First-principles data

r²SCAN + SOC run on Mg3NF3 (space group Pm-3m, No. 221), electron carriers finished: maximum power factor divided by relaxation time at room temperature = 2.7 ×10¹⁰ W/(m K² s), maximum power factor divided by relaxation time at 600 K = 7.4 ×10¹⁰ W/(m K² s), maximum power factor divided by relaxation time at 900 K = 13 ×10¹⁰ W/(m K² s)
r²SCAN + SOC run on calcium silver telluride CaAg2Te2 (space group P-3m1, No. 164), holes finished: maximum power factor divided by relaxation time at room temperature = 6.3 ×10¹⁰ W/(m K² s), maximum power factor divided by relaxation time at 600 K = 18 ×10¹⁰ W/(m K² s), maximum power factor divided by relaxation time at 900 K = 32 ×10¹⁰ W/(m K² s)
r²SCAN + SOC run on KMgSb (space group P4/nmm), holes finished: maximum power factor divided by relaxation time at room temperature = 6.2 ×10¹⁰ W/(m K² s), maximum power factor divided by relaxation time at 600 K = 15 ×10¹⁰ W/(m K² s), maximum power factor divided by relaxation time at 900 K = 27 ×10¹⁰ W/(m K² s)
r²SCAN + SOC run on Cd8Te7Se (space group F-43m, No. 216), holes (remark: The undoped crystal's own electrons and holes change the coefficient by 10 μV/K or more up to 10¹⁸ per cm³ at 900 K, and the second set's often at heavier doping and lower temperature too. Those values hang on the gap, and on giving electrons and holes the same relaxation time. r2SCAN usually makes a gap too narrow. HSE06 gives these bands a gap of 1.12 eV) finished: maximum power factor divided by relaxation time at room temperature = 5.8 ×10¹⁰ W/(m K² s), maximum power factor divided by relaxation time at 600 K = 16 ×10¹⁰ W/(m K² s), maximum power factor divided by relaxation time at 900 K = 27 ×10¹⁰ W/(m K² s)
HSE06 + SOC run on Sr3In2O6 (space group I4/mmm), holes finished: maximum power factor divided by relaxation time at room temperature = 9.4 ×10¹⁰ W/(m K² s), maximum power factor divided by relaxation time at 600 K = 21 ×10¹⁰ W/(m K² s), maximum power factor divided by relaxation time at 900 K = 33 ×10¹⁰ W/(m K² s)
r²SCAN + SOC run on wurtz-stannite AgCd2GaSe4, holes (remark: The undoped crystal's own electrons and holes change the coefficient by 10 μV/K or more up to 10¹⁸ per cm³ at 900 K, and the second set's often at heavier doping and lower temperature too. Those values hang on the gap, and on giving electrons and holes the same relaxation time. r2SCAN usually makes a gap too narrow. HSE06 gives these bands a gap of 1.46 eV) finished: largest ratio of power factor to scattering time at room temperature with a thermopower of at least 100 μV/K in magnitude = 5.0 ×10¹⁰ W/(m K² s)
r²SCAN + SOC run on Ca3SeS2 (space group P-3m1, No. 164), holes finished: maximum power factor divided by relaxation time at room temperature = 4.6 ×10¹⁰ W/(m K² s), maximum power factor divided by relaxation time at 600 K = 13 ×10¹⁰ W/(m K² s), maximum power factor divided by relaxation time at 900 K = 25 ×10¹⁰ W/(m K² s)
r²SCAN + SOC run on magnesium pyrovanadate (space group C2/c, No. 15), electron carriers finished: maximum power factor divided by relaxation time at room temperature = 10 ×10¹⁰ W/(m K² s), maximum power factor divided by relaxation time at 600 K = 12 ×10¹⁰ W/(m K² s), maximum power factor divided by relaxation time at 900 K = 11 ×10¹⁰ W/(m K² s)
HSE06 + SOC run on SrMgNiH4 (space group P213), holes finished: maximum power factor divided by relaxation time at room temperature = 27 ×10¹⁰ W/(m K² s), maximum power factor divided by relaxation time at 600 K = 36 ×10¹⁰ W/(m K² s), maximum power factor divided by relaxation time at 900 K = 38 ×10¹⁰ W/(m K² s)
HSE06 + SOC run on rubidium bromate (space group R3m, No. 160), electron carriers finished: largest ratio of power factor to scattering time at room temperature with a thermopower of at least 100 μV/K in magnitude = 4.0 ×10¹⁰ W/(m K² s), largest ratio of power factor to scattering time at 600 K with a thermopower of at least 100 μV/K in magnitude = 20 ×10¹⁰ W/(m K² s)
HSE06 + SOC run on Sr3AlO4F (space group I4/mcm, No. 140), holes finished: maximum power factor divided by relaxation time at room temperature = 18 ×10¹⁰ W/(m K² s), maximum power factor divided by relaxation time at 600 K = 33 ×10¹⁰ W/(m K² s), maximum power factor divided by relaxation time at 900 K = 38 ×10¹⁰ W/(m K² s)
HSE06 + SOC run on CaAu2F8 (space group I422), holes finished: maximum power factor divided by relaxation time at room temperature = 20 ×10¹⁰ W/(m K² s), maximum power factor divided by relaxation time at 600 K = 30 ×10¹⁰ W/(m K² s), maximum power factor divided by relaxation time at 900 K = 32 ×10¹⁰ W/(m K² s)